Simulation summary

According to DFT (r2SCAN), VOsSb3 [P-4c2] has an energy of formation of 0.12 eV per atom. At the r2SCAN+U level, Li₄MoO₅ [C2/c, No. 15] shows a shear modulus of 75 GPa and a Young's modulus of 179 GPa. At the revTPSS level, CaMn₂Al₂ [I4/mmm, No. 139] shows a density of 3.66 g/cm³ and a states at Fermi level of 0.63 per eV per atom. According to DFT (r2SCAN), LaScO₃ [P4₂mc, No. 105] has an electronic permittivity of 4.68, a lowest optical vibration at Γ of -82 cm⁻¹ and a highest vibration at Γ, with the longitudinal shift of 695 cm⁻¹. According to the Boltzmann equation for a metal (on r2SCAN's electron-phonon coupling, with PBEsol's spin-orbit correction), Li₂Ir [P6/mmm, No. 191] (spin-orbit: if heavy) has a phonon-limited resistivity at 300 K in r2SCAN, with any correction for spin-orbit coupling of 4.33 μΩ cm, a phonon-limited resistivity at 300 K along the best direction in r2SCAN, with any correction for spin-orbit coupling of 1.57 μΩ cm, a ratio of the highest to the lowest resistivity by direction in r2SCAN, with any correction for spin-orbit coupling of 22.52, a mean free path of electrons at 300 K in r2SCAN, with any correction for spin-orbit coupling of 23.3 nm, a Drude lifetime of the electrons at 300 K in r2SCAN, with any correction for spin-orbit coupling of 26.2 fs and a resistivity at 300 K of a square wire 8 nm wide in r2SCAN, with any correction for spin-orbit coupling of 2.7 μΩ cm. According to r2SCAN+U, pyrochlore Dy₂V₂O₇ (remark: 4f moments left out) has a largest atomic moment of 0.85 μB, a magnetisation of 0.19 T and a lead of parallel spins over the best other order of 6 meV per magnetic atom. At the Boltzmann equation in the hybrid HSE06 level, Sr₂Al₂TiGeO₆(BO₃)₂ [P-3, No. 147] (temperature: 300) shows a mean lattice thermal conductivity at 300 K by the Boltzmann equation in HSE06 of 6.00 W/(m K), a lattice thermal conductivity in HSE06 at 300 K in the worst direction of 2.75 W/(m K), a ratio of the lattice thermal conductivity in HSE06 at 300 K in the best direction to that in the worst of 2.8, a mean width of the phonons, as a share of their frequency, in HSE06 at 300 K of 1.7 % and a share of the lattice thermal conductivity that is tunnelling between modes at 300 K by the Boltzmann equation in HSE06 of 7.93 %. In the lab, Be2C (Fm-3m) shows a formation enthalpy of -27.06 kcal/mol (298 K). At the r2SCAN+rVV10 level, Be₂C [Fm-3m, No. 225] shows an energy of formation of -0.30 eV per atom. According to DFT (r2SCAN), CrTe [P6₃/mmc, No. 194] has a volume of 23.7 Å³ per atom. According to DFT-PBEsol, LiMgZnPS [P3m1, No. 156] has a net moment of 0.00 μB per atom. At the r2SCAN+rVV10 level, MgPt [Pm-3m, No. 221] (non-spin-polarized) shows a calculated band gap of 0.00 eV. At the r2SCAN+rVV10 level, Ag₂HgO₂(101) surface [P2₁/c, No. 14] (remark: may be polar) shows a surface energy of 0.73 J/m². According to DFT (r2SCAN), Na₃Sc₂V₃O₁₂ garnet has a lowest optical vibration of 90 cm⁻¹ and a width of negative permittivity between 770 and 1250 cm⁻¹ of 154 cm⁻¹. According to phonons at Γ and the response to a field (r2SCAN+rVV10), SrY2Te4 [P2/m] has a static permittivity, as AMSET was given it of 13.5 and a polar phonon's effective energy of 22 meV. At the DFT (r2SCAN) level, Cs₂NaGaOS₂ [P2₁/c, No. 14] shows a net moment of 0.00 μB per atom. At the DFT (r2SCAN) level, YCuPO [P4/nmm, No. 129] shows a density of 5.42 g/cm³, an energy above competing phases of 49 meV/atom, a cohesive energy of 5.50 eV/atom and a states at Fermi level of 0.34 per eV per atom. At the DFT (r2SCAN) level, NiMn3N4 [I4/mmm] shows a density of 6.47 g/cm³, a cohesive energy of 4.56 eV/atom and a states at Fermi level of 0.215 per eV per atom. At the DFT (r2SCAN) level, LaReN₂ [I-42d, No. 122] shows a volume of 14.6 Å³ per atom. According to hybrid DFT (HSE06), Ge5Si [Pbam] has a calculated least direct gap of 1.21 eV. According to r2SCAN+rVV10, Sr₂AuP [Fm-3m, No. 225] has a density of 6.44 g/cm³, an energy above competing phases of 61 meV/atom and a cohesive energy of 3.85 eV/atom. According to anisotropic Eliashberg theory in r2SCAN, Sc₄Se₃S [R-3m, No. 166] (spin-orbit: if heavy) has a superconducting temperature by anisotropic Eliashberg theory in r2SCAN, with any correction for spin-orbit coupling of 3.3 K. At the DFT (r2SCAN) level, Li2CdAl [F-43m] shows an energy of formation of -0.23 eV per atom. According to Boltzmann equation in r2SCAN+rVV10, TlTaS₃ [Pnma, No. 62] (temperature: 300) has a mean lattice thermal conductivity at 300 K by the Boltzmann equation in r2SCAN of 1.47 W/(m K), a lattice thermal conductivity in its worst direction at 300 K by the Boltzmann equation in r2SCAN of 0.55 W/(m K), a ratio of the best direction's lattice thermal conductivity to the worst's at 300 K by the Boltzmann equation in r2SCAN of 5.87, a mean width of the phonons, as a share of their frequency, at 300 K by the Boltzmann equation in r2SCAN of 5.38 % and a share of the lattice thermal conductivity that is tunnelling between modes at 300 K by the Boltzmann equation in r2SCAN of 14.82 %. At the r2SCAN, for the best-conducting or the mean polarisation level, TiW6Re3 [R-3m] (remark: above a zero of ε1 at 0.42 eV that is too damped to count) shows an energy of the lowest plasmon for the best-conducting or the mean polarisation of 16.17 eV. According to DFT (r2SCAN), Li₂Ti₃N₄ [R-3m, No. 166] has a bulk modulus of 177 GPa. According to Meep, on r2SCAN with the gap of HSE06, SrGe₄O₉ [P321, No. 150] has a wire-grid extinction ratio at 193 nm of 4.9 dB and a wire-grid transmittance at 193 nm of 72 %. According to DFT (r2SCAN), GaAlO₃ [Cc, No. 9] has a net moment of 0.00 μB per atom. According to DFT (r2SCAN), Cs2K4Pd3C6 [C2221] has an energy of formation of -0.04 eV per atom. As measured, Th3As4 (I-43d) has a thermal conductivity of 5.44 W/(m K). At the DFT (r2SCAN) level, Th₃As₄ [Pnma, No. 62] (remark: without scattering by electrons; metallic, and in good metals electrons carry most of the heat; the lattice part leaves out scattering by electrons, so may be too high) shows a lattice thermal conductivity along a at 300 K by the Boltzmann equation in r2SCAN of 1.15 W/(m K), a lattice thermal conductivity along b at 300 K by the Boltzmann equation in r2SCAN of 2.35 W/(m K), a lattice thermal conductivity along c at 300 K by the Boltzmann equation in r2SCAN of 1.13 W/(m K), a mean lattice thermal conductivity with one isotope of each element at 300 K by the Boltzmann equation in r2SCAN of 1.54 W/(m K) and a lattice thermal conductivity in its best direction at 300 K by the Boltzmann equation in r2SCAN of 2.35 W/(m K). According to hybrid DFT (HSE06), AgAl(AsO₄)F [Pnna, No. 52] has a calculated least direct gap of 4.00 eV. According to r2SCAN+rVV10, HgZnS2 [R3m] has a shear modulus of 21 GPa and a Young's modulus of 57 GPa. When VB (Cmcm) is measured, the resistivity is 35 μΩ cm (CrB type). According to phonons alone in r2SCAN, at 300 K, CrB-type VB [Cmcm] (spin-orbit: if heavy) has a phonon-limited resistivity at 300 K of 10.06 μΩ cm and a mean free path of electrons at 300 K in r2SCAN, with any correction for spin-orbit coupling of 14.6 nm.